Calculated properties

HgMg2S2Te2Zn (#1) / DFT (PBEsol) / average distance from Mg to its 4 nearest neighbors: 2.622 Å
InGa6As2Sb5 (R3m), Cd substituting for Ga (site 6 of 6), 16.7% Cd / DFT (PBEsol) (remark: doubtful) / calculated HOMO-LUMO energy gap ΔEHL: 0.000 eV
Fe3Si (Fm-3m), (110) surface, 5.9 Å film / DFT (PBE) (remark: doubtful) / DOS near EF (about ±0.2 eV): 0.965 states/eV per atom / degree of spin polarisation around EF: -40.66 %
MoS4Se2W2 (#8), isolated sheet, 2 ML / r2SCAN+rVV10 / calculated minimum vertical band gap: 1.483 eV
TaW3 (Cmmm) / EAM (force field) / bulk elastic modulus: 277 GPa
CuScSi (#189), (10-10) facet, d_slab = 21.9 Å / DFT (PBEsol) / work function Φ: 3.19 eV
K5Ba2Sb3 (I4/mmm) / DFT (PBEsol) / V/N: 42.9 Å³/atom
LaAgF4 (R-3m) / DFT (PBEsol) / a: 4.142 Å / lattice parameter c: 19.31 Å